| Crystal | Symmetry | System | Theory | Remark | Result |
|---|---|---|---|---|---|
| Mg2SSe | P3m1, #156 | - | DFT-PBEsol | - | a 4.121 angstrom; c 6.607 angstrom; mass density 2.728 g/cm^3; nearest-neighbor distance averaged over all atoms 2.478 angstrom |
| MnFeAuAl | F-43m, #216 | - | DFT-PBEsol | - | total magnetic moment per atom 1.22 μB per atom |
| B2AsSb | R3m, #160 | - | DFT-PBEsol | - | mass density 5.738 g/cm^3; nearest-neighbor distance averaged over all atoms 2.116 angstrom; a 3.546 angstrom; c 17.41 angstrom; mean distance d_avg of the 4 nearest atoms from the B site 2.174 angstrom |
| Mo2SSe3 | P-6m2 | +1.5% biaxial strain in the (0001) plane | GFN1-xTB (tight binding) | doubtful: it relaxed to a cell whose proportions differ from the given one's by over 8% | strain-induced change in total energy 4.309 meV atom⁻¹; average in-plane stress (tensile positive) 2.286 GPa |
| rock salt indium nitride | - | - | PET-OMAD-S (machine-learned potential) | - | G_VRH 99.70 GPa; isotropic Young's modulus in the Voigt–Reuss–Hill (VRH) scheme 250.7 GPa; energy difference ΔE with respect to the wurtzite phase 162.4 meV atom⁻¹; polycrystalline Poisson's ratio ν (Hill average) 0.257; isotropic aggregate VP 5.988 km s⁻¹; transverse sound velocity vt of the polycrystalline aggregate 3.424 km s⁻¹ |
| TaNbMo3 | R3m | - | DFT-PBEsol | - | DOS within ~0.2 eV of EF 0.529 states/eV per atom |
| S (sulfur) | Pbam, #55 | +2% strain applied along the [001] axis | PBE+D3(BJ) | doubtful | a 4.351 angstrom; unit-cell parameter b 7.472 angstrom |
| Cd4S3Se | Cm, #8 | under an applied pressure of 2 GPa | DFT-PBE | - | average volume per atom 26.1 Å3/atom |
| Sn5S4Se | Immm | - | DFT-PBE | - | E_f -0.40 eV per atom |
| MgFeF4 | Cmmm, #65 | -1.5% strain applied along the [001] axis | DFT-PBE | - | total magnetic moment per atom 0.67 μB per atom |
| K2CoSe2 | Ibam | spins alternating (010) planes | DFT-PBEsol | - | average volume per atom 27.3 Å3/atom |
| Mo2S3Se | P21/m, #11 | - | HSE06@PBE | - | calculated Eg^dir 1.847 eV |
| In2Al3As5 | I-4m2 | +0.75% shear strain between [100] and [001] | DFT-PBEsol | - | nearest-neighbor distance averaged over all atoms 2.498 angstrom; minimum first-shell distance around Al 2.467 angstrom; longest center-to-vertex distance in the Al coordination polyhedron 2.487 angstrom |
| HfTiS4 | I41/amd, #141 | - | DFT-PBEsol | - | mass density 4.549 g/cm^3; nearest-neighbor distance averaged over all atoms 2.270 angstrom; a 8.394 angstrom; c 7.348 angstrom; mean first-shell distance at the S site 2.210 angstrom |
| Sn2SSe3 | - | sheet | DFT-r2SCAN | doubtful: the cells may differ in a second way, such as a distortion that only some of them made, so their differences needn't come from the stated change | nearest-neighbor distance averaged over all atoms 2.653 angstrom; out-of-plane distance between the outermost atoms 3.181 angstrom; a 3.796 angstrom; unit-cell parameter b 6.568 angstrom; mean distance d_avg of the 6 nearest atoms from the Sn site 2.682 angstrom |
| RuCoIr2Si8 | P2/m, #10 | - | DFT-PBE | - | DOS within ~0.4 eV of EF 0.405 states/eV per atom |